Simulation summary

Crystal & Space group & Theory & Result \\
\hline
Li4CrO4 & Cmcm & r²SCAN & spin polarisation of a current along its best direction 0.0 %; largest altermagnetic splitting 0.00 eV; mean altermagnetic splitting 0.000 eV \\
CsVBr3 & P6_3/mmc, hexagonal & r2SCAN+U & spin polarisation of a current along its best direction 0.0 %; largest altermagnetic splitting 0.00 eV; mean altermagnetic splitting 0.000 eV; lead of the best altermagnetic order over the best other -0.5 meV per magnetic atom \\
MgMnSe2 & Pmma, orthorhombic & r²SCAN & spin polarisation of a current along its best direction 0.0 %; largest altermagnetic splitting 0.00 eV; mean altermagnetic splitting 0.000 eV; lead of the best altermagnetic order over the best other -1.2 meV per magnetic atom \\
LiMn2ZnN & P4/mmm, tetragonal & r²SCAN & spin polarisation of a current along its best direction 15 %; largest altermagnetic splitting 1.53 eV; mean altermagnetic splitting 0.319 eV; lead of the best altermagnetic order over the best other 52.5 meV per magnetic atom \\